MgO:Be (rock salt, 1 Be_Mg in 16 f.u.) ((111) film clamped to the lattice of NbN, space group Cm, pseudocubic axes a ≤ b ≤ c, single domain at 0 K and fixed strain) was studied in PBEsol (remark: the same calculation in r2SCAN+rVV10 missed its lab check; r2SCAN+rVV10 misses the rise in permittivity seen in real (Be,Mg)O films), where its lowest principal static permittivity equals 12.3, its middle principal static permittivity equals 12.9 and its highest principal static permittivity equals 13.2.
A surface Ru atom (bonded to 6 Al and 4 Ru, and to S of the adsorbate; 0.1 Å above the adsorbate-free surface's top heavy atom; one of 2 alike) beside intact adsorbed H2S on clean (110) surface of RuAl (surface concentration Γ = 1.00 nm⁻²) was studied in r²SCAN on r²SCAN+rVV10 geometries (remark: at best metastable, as a reacted form is lower), where its Bader charge of Ru (ground state) equals -1.55 e and its Bader charge of Ru (with the core hole, counting its charge) equals -1.41 e.
Within LAK on r²SCAN geometries, an O atom (bonded to 3 In and 1 Ga; 3.07 Å from the defect) at interstitial H (charge -1; as a hydroxyl; nearest metals Zn at 2.5 Å, In at 2.6 Å, Ga at 2.6 Å, Zn at 2.6 Å and Zn at 2.7 Å) in a-In–Ga–Zn–O with cation ratio In:Ga:Zn = 2:1:2 (remark: such values missed their lab check; a learned potential made the glass; it may ionize in a larger cell; metals trap two of the electrons, and in HSE06 such forms are almost never as stable as charge +1) is found to have a quadrupole coupling C_Q of ¹⁷O of -4.43 MHz.
Within r²SCAN + transition-state theory with a kT/h prefactor, the Si2N• dangling-bond center near the nitrided SiO₂/Si(110) interface (0.3 Å into the amorphous SiO2 from interface 2, total charge +1, reaction: N-H + H in a bond of the channel → bare N + H2) (remark: one path at one site in one model; a route with other bond changes is lower; not checked against measurements) is found to have a log10 of the zero-point-corrected forward rate per second (at 125 °C) of -13.5, a log10 of the zero-point-corrected forward rate per second (at 400 °C) of -2.5, a log10 of the zero-point-corrected reverse rate per second (at 125 °C) of -10.0 and a log10 of the zero-point-corrected reverse rate per second (at 400 °C) of -0.4.